{"formula": "Mg3SbH3", "sg": "Pm-3m", "xc": "PBEsol", "heat of formation [eV/atom]": 0.2}
{"formula": "HfWO5", "sg": "Amm2", "xc": "LDA", "a-axis lattice constant [Å]": 3.822, "unit-cell edge length b [Å]": 3.820, "c lattice constant [Å]": 13.20, "crystallographic density Dx [g cm⁻³]": 7.623, "average distance from each atom to its closest neighbor [Å]": 1.900}
{"formula": "Sn7Si", "sg": "P3m1", "case": "ε_biax = +1.5% in the (0001) plane, all other strains zero", "xc": "PBE0", "remark": "doubtful", "calculated band gap [eV]": 0.3}
{"formula": "HfZr2S6", "sg": "Immm", "xc": "MACE-MPA-0 (machine-learned potential)", "remark": "without LO-TO splitting", "maximum zone-center phonon frequency (no LO-TO splitting) [cm-1]": 265}
{"formula": "B2 CuZr", "case": "biaxially strained by -3% in the (111) plane", "xc": "EAM (force field)", "energy difference ΔE with respect to the unstrained lattice [meV per atom]": 25.82, "average of the two in-plane principal stresses (tension taken as positive) [GPa]": -8.687}
{"formula": "TiO2", "sg": "Pnma", "case": "-1.5% biaxial strain in the (001) plane", "xc": "GFN1-xTB (tight binding)", "remark": "doubtful: it relaxed to a cell whose proportions differ from the given one's by over 8%", "mh* (harmonic average over directions) [mₑ]": 1.947, "energy difference ΔE with respect to the unstrained lattice [meV per atom]": 1.033, "average of the two in-plane principal stresses (tension taken as positive) [GPa]": -0.659, "measured": "unstrained TiO2 (anatase, I41/amd): hole mass = 0.8 m_e"}
{"formula": "AgAsO2", "sg": "C2", "case": "ε_[001] = +1%, uniaxial", "xc": "PBEsol", "remark": "without LO-TO splitting", "maximum zone-center phonon frequency (no LO-TO splitting) [cm-1]": 736}
{"formula": "SnGeSTe", "sg": "R3m", "case": "biaxially strained by -1.2% in the (0001) plane", "xc": "rev-vdW-DF2", "min. optical phonon freq. at Γ (imag. as negative) [cm-1]": 62.45}
{"formula": "ZrTa2Nb3N6", "sg": "C2/m", "case": "under an applied pressure of 4 GPa", "xc": "PBE", "volume per atom [Å3/atom]": 11}
{"formula": "MnSbS3", "sg": "R-3", "case": "biaxially strained by -2.4% in the (0001) plane", "xc": "HSE06", "calculated direct gap Eg,dir [eV]": 1.136, "largest atomic spin magnetic moment [μ_B]": 3.290}
{"formula": "Sn3SiO8", "sg": "R-3", "xc": "PBE", "min. optical phonon freq. at Γ (imag. as negative) [cm-1]": 90.43}
{"formula": "Ta2Be", "sg": "I4/mcm", "case": "lattice fixed to that of Ta2Si", "xc": "PBEsol", "ρλ product along [001] [10⁻¹⁶ Ω m²]": 9.787}
{"formula": "TiTa3O8", "sg": "P2/m", "xc": "MACE-MPA-0 (machine-learned potential)", "heat of formation [eV/atom]": -2.9}
{"formula": "Cd3SeTe2", "sg": "P3m1", "case": "ε_[0001] = -1%, uniaxial", "xc": "PBEsol", "volume per atom [Å3/atom]": 32}
{"formula": "RuNiAl2", "sg": "P4/mmm", "case": "biaxially strained by +0.8% in the (001) plane", "xc": "PBEsol+SOC", "average DOS within approximately ±0.2 eV of the Fermi level [states/eV per atom]": 0.352, "⟨vF⟩ [10⁵ m/s]": 5.209}
{"formula": "B2PN", "case": "sheet", "xc": "WC", "remark": "without LO-TO splitting", "maximum zone-center phonon frequency (no LO-TO splitting) [cm-1]": 1246}